Simulation summary

crystal & space group & system & theory & remark & result \\
\hline
NiSi$_2$ & Fm-3m, No. 225 & suspended (111)-oriented film, 1.24 nm in thickness,, 12 atomic layers, both faces Si-terminated and cut 0.78 Å above the next Ni layer, with 8 O atoms/nm² adsorbed in an ordered layer on the top face, 300 K, current along [1-21] & PBEsol on rescaled r2SCAN geometries & not checked against measurements & ballistic conductance per unit width for a Fermi level shift of -0.2 eV 5.24 G₀/nm; ballistic conductance per unit width for a Fermi level shift of -0.1 eV 6.41 G₀/nm; ballistic conductance per unit width for a Fermi level shift of +0.1 eV 7.66 G₀/nm; ballistic conductance per unit width for a Fermi level shift of +0.2 eV 7.56 G₀/nm \\
t-Hf$_{0.5}$Zr$_{0.5}$O$_2$ (100) slab in vacuum (P42/nmc, 8 cation layers) & - & indexed on a 3.6 × 3.6 × 5.2 Å cell, Hf and Zr in alternate planes, with 1 H2O taken up on each face per 37 Å² cell & r2SCAN+rVV10 & not checked against measurements; it may have no barrier to the lower form; only metastable & relative energy (references: bulk monoclinic P21/c and free H$_2$O, 0 K) 355.6 meV per cation; E$_{rel}$ with respect to the lowest minimum located for this film 15 meV per cation \\
t-HfO$_2$ (101) slab in vacuum (P42/nmc, 5 cation layers) & - & indexed on a 3.6 × 3.6 × 5.2 Å cell, with 4 H2O taken up on each face per 45 Å² cell & r2SCAN+rVV10 & not checked against measurements; it may have no barrier to the lower form; some molecules are loosely bound and turn easily; sensitive to the arrangement of H; only metastable & mean d(cation–OH) for OH bonded to 1 cation on the face with lower E$_{vac}$ 2.11 Å; mean q$_{Bader}$ of OH bound to 1 cation (face with lower E$_{vac}$) -0.68 e; mean bond distance of OH bridging 2 cations on the side with the lower vacuum level 2.17 Å; average Bader charge of OH bonded to 2 cations on the surface with the lower vacuum level -0.69 e; mean Bader charge of H2O bound to no cations (at the face with the lower vacuum level) -0.01 e; mean d(cation–H$_2$O) for H$_2$O bonded to 1 cation on the face with lower E$_{vac}$ 2.27 Å \\
non-crystalline InGaZnO$_4$ & - & O atom (of a hydroxyl; neighbours Zn at 2.07 Å (which has 5 O), Zn at 2.09 Å (5 O), In at 2.26 Å (7 O); H at 0.988 Å; 0.99 Å from the defect) at interstitial H (charge +1; as a hydroxyl; nearest metals Zn at 2.2 Å, Zn at 2.4 Å, Zn at 2.7 Å, In at 2.7 Å and In at 2.9 Å) & r2SCAN ΔSCF & a learned potential made the glass; without the cell's charged background, about 0.2 eV higher per unit of positive charge & O 1s core-level shift (CLS) from the mean O binding energy in the pristine film 0.75 eV \\
bcc W & - & H interstitial migration, path: the lowest for long-range travel & PBEsol & this method missed its lab check & migration energy E$_m$ at ΔV/V$_0$ = -1.5% (hydrostatic) 0.210 eV; migration energy E$_m$ at ΔV/V$_0$ = +1.5% (hydrostatic) 0.203 eV; E$_m$ at -2% biaxial (110) in-plane strain, most favourable orientation 0.190 eV; E$_m$ at +2% biaxial (110) in-plane strain, most favourable orientation 0.118 eV; lowest migration barrier over all orientations with uniaxial stress along [100] giving -1% strain 0.194 eV; lowest migration barrier over all orientations with uniaxial stress along [100] giving +1% strain 0.175 eV \\
clean α-Al$_2$O$_3$(0001) & - & F atom (bonded to C, and to Al of the surface) of intact adsorbed octafluorocyclobutane, coverage 0.73 per nm² & r2SCAN on r2SCAN+rVV10 geometries & - & ground-state QTAIM charge of F -0.69 e \\
phosphosilicate glass with one P to eight Si (modelled as Si32P4O74) & - & reaction Si-O + NH3 → Si-NH2 + H-O of one molecule with one Si-O bond, lowest found in a search over such bonds & r2SCAN on r2SCAN+rVV10 geometries & the same calculation in r2SCAN+rVV10 missed its lab check on reaction energies; the glass is a bond-switching model & energy of the product minus that of the free molecule plus the empty glass -0.06 eV \\
amorphous SiO2 with 4.1 OH per nm² & - & band of the O-H stretch of hydrogen-bonded OH bonded to Si (the higher in wavenumber of 2 such; one mode per cell) at the reacting site before the step O-H* + SiMe3(NMe2) → O-SiMe2(NMe2)* + CH4, 1.5 nm² cell & r2SCAN+rVV10 & one small patch, and a learned potential made the glass & ⟨d⟩ of the stretching bonds 0.972 Å; longitudinal Cartesian force constant between the bonded atoms 44.4 eV/Å²; HB length (H...O) 1.90 Å \\
H-transfer step from adsorbed CHOH to the Ni(111) surface, CHOH* → HCO* + H* & - & - & r2SCAN+rVV10//rev-vdW-DF2 & not checked against measurements & reaction energy at infinite separation of the adsorbed species -0.54 eV \\
a 2-atom Pt cluster on Si(100)-(2×1), with one H on each dimer atom & - & lowest form found, including any reaction with the surface & r2SCAN+rVV10 & this method missed its lab check; it reacts with the surface, and a lower structure may well be missing & energy gain per atom on clustering of isolated adatoms (positive if clustering is favourable) 0.35 eV; energy per atom above the bulk-metal reference 0.73 eV; energy released per atom on forming the adsorbed cluster from free gas-phase atoms (positive if exothermic) 5.38 eV \\
EtOH adsorbed on bare AlN(10-10) & - & coverage 1.08 per nm², intact & rev-vdW-DF2//r2SCAN+rVV10 & not checked against measurements; at best metastable, as a reacted form is lower in r2SCAN+rVV10 & adsorption energy E$_{ads}$ (negative = exothermic) -1.59 eV \\
CH$_2$C(O)CHCC(CC)CC/Ru(10-11) & - & - & rev-vdW-DF2 & this method missed its lab check & formation energy w.r.t. CH$_4$(g) + H$_2$O(g) + H$_2$(g) 9.70 eV \\